Compound  Space group  Case  Theory  Remark  Result
Ni5PdSn2  I4/mmm  -  r2SCAN  -  density 9.997 g cm⁻³; average nearest-neighbor distance 2.646 Å; a-axis lattice constant 5.348 Å; cell parameter along the c axis 7.402 Å; mean Pd–neighbor distance (12 nearest neighbors) 2.655 Å; mean Ni–neighbor distance (12 nearest neighbors) 2.655 Å
MgAu2SnSe3Te  Cm  -  r2SCAN+SOC  -  E_f -0.4 eV atom⁻¹
TiRuNiZn intermetallic  Pmmm  -  vdW-DF  doubtful: it includes the strain energy of another functional's geometry  E_f -0.5 eV atom⁻¹
ZrRuFeSn intermetallic  F-43m  +2.4% uniaxial strain along [110]  PBEsol  -  mean atomic volume 16 A^3/atom